According to hybrid DFT (HSE06), substitutional barium on the magnesium site in intermetallic MgRh<sub>2</sub> [Fd-3m, No. 227] (1 in 8) (remark: doubtful) has a substitutional energy of 1.26 eV.
At the DFT-PBEsol level, substitutional zirconium on the hafnium site in intermetallic Hf<sub>2</sub>V<sub>3</sub>Rh [R-3m, No. 166] (1 in 8) shows a substitutional energy of 0.11 eV.
At the DFT (r2SCAN) level, Cl substituting for O (site 1 of 3) in Sr2CoReO6 [P21/c] (1 in 24) (remark: not the ground state; doubtful) shows a substitutional energy of 2.82 eV.
According to PET-OMat-S (machine-learned potential), substitutional gold on the silver site in intermetallic ScPd<sub>9</sub>Ag<sub>2</sub> [P4/mmm, No. 123] (1 in 8) has a substitutional energy of -0.17 eV.
At the MACE-MPA-0 (machine-learned potential) level, substitutional antimony on the tellurium site in AgHg<sub>2</sub>GaTe<sub>4</sub> (silver mercury gallium telluride) [I-42m, No. 121] (1 in 16) shows a substitutional energy of 0.67 eV.
According to MACE-MPA-0 (machine-learned potential), substitutional tin on the silicon site in magnesium silicide (Mg<sub>2</sub>Si) [Pnma, No. 62] (1 in 16) has a substitutional energy of -0.19 eV.
At the AM05 level, substitutional tantalum on the strontium site in B1 strontium oxide (1 in 16) (remark: doubtful: it includes the strain energy of another functional's geometry) shows a substitutional energy of 4.76 eV.
At the r2SCAN+rVV10 level, substitutional gold on the nickel site in inverse spinel nickel ferrite [Imma, No. 74] (1 in 4) (remark: doubtful: it includes the strain energy of another functional's geometry) shows a substitutional energy of 3.93 eV.